{"formula": "(441)/(-2-25) asymmetric tilt boundary with a Σ11 misorientation about [1-10] in face-centred cubic Ir", "xc": "r2SCAN", "radius of the largest interstitial hole, to the nearest nucleus [Å]": 2.11}
{"formula": "Σ5 [001] (430)/(100) asymmetrical tilt grain boundary in face-centered cubic gold", "xc": "r2SCAN", "radius of the largest interstitial hole, to the nearest nucleus [Å]": 2.28}
{"formula": "fcc Al Σ3 (11 11 -7)/(-1 -1 17) [1-10] asymmetric tilt grain boundary", "xc": "r2SCAN", "remark": "a lower structure may exist", "radius of the largest interstitial hole, to the nearest nucleus [Å]": 2.14}
{"formula": "the asymmetric 12.7° tilt grain boundary about [110], (-6 6 7)/(-7 7 5) in bcc Mo", "xc": "r2SCAN", "radius of the largest interstitial hole, to the nearest nucleus [Å]": 2.09}
{"formula": "Σ3 (110)/(114)[1-10] asymmetric tilt grain boundary in fluorite NiSi2", "xc": "r2SCAN", "radius of the largest interstitial hole, to the nearest nucleus [Å]": 2.46}
{"formula": "Σ19 [1-10] symmetric tilt GB with boundary plane (331) in BCC W", "xc": "r2SCAN", "radius of the largest interstitial hole, to the nearest nucleus [Å]": 2.12}
{"formula": "(42-63) twin boundary in WC-type MoP", "xc": "r2SCAN", "radius of the largest interstitial hole, to the nearest nucleus [Å]": 2.30}
{"formula": "the Σ17 (223)[1-10] symmetric tilt grain boundary in L12 Al3Sc", "xc": "r2SCAN", "radius of the largest interstitial hole, to the nearest nucleus [Å]": 2.30}
{"formula": "the Σ13 (111) twist grain boundary in fcc Cu", "xc": "r2SCAN", "radius of the largest interstitial hole, to the nearest nucleus [Å]": 1.81}
{"formula": "symmetric [1-100] tilt GB on the (11-26) plane in hcp Zr", "xc": "r2SCAN", "remark": "r2SCAN puts another bulk phase lower; a lower structure may exist; may depend on the cell's size", "radius of the largest interstitial hole, to the nearest nucleus [Å]": 2.38}
{"formula": "symmetric (302)[010] tilt boundary of a rutile TiO2 bicrystal", "xc": "r2SCAN", "remark": "may depend on the cell's size; a lower structure may exist; the boundary is a wide layer", "radius of the largest interstitial hole, to the nearest nucleus [Å]": 2.30}
{"formula": "the Σ29 (730)[001] symmetric tilt grain boundary in fcc Rh", "xc": "r2SCAN", "radius of the largest interstitial hole, to the nearest nucleus [Å]": 2.14}